Computed values

bare Cu(111) versus amorphous SiO2 with 4.1 OH per nm², initial uptake of AlCl3 after the inhibitor (dimethylamino)trimethylsilane (100 Pa; a layer with a one-molecule gap in each cell wherever it stays), precursor at 10 Pa by transition-state theory on r²SCAN+rVV10 (no better than guessing on published processes) (remark: this method missed its lab check on sticking probabilities; first steps on ideal surfaces, not a film's selectivity; one patch of a glass that a learned potential made; the limits are for a further step that takes 1 s or no time; the reference surface relaxed to a lower form; the slab has a lower form; this approach missed its lab check on selectivity; uptake on Cu(111) may be too high; uptake on SiO2 may be too high) => lower limit of log10 of the uptake rate on Cu(111) over that on SiO2 (250 °C) -1.7, upper limit of log10 of the uptake rate on Cu(111) over that on SiO2 (250 °C) 0.0